SiOCH, modeled as methylated amorphous SiO2 with 2.8 Si-CH3 and 1.4 OH per nm², Si2Cl6 adsorbed, 1.45 nm² cell | transition-state theory on rev-vdW-DF2//r2SCAN+rVV10 (remark: not checked against measurements; one patch of a glass that a learned potential made; the slab may have a lower form) | log10 of the molecular desorption rate constant in s⁻¹ at 150 °C: 12.2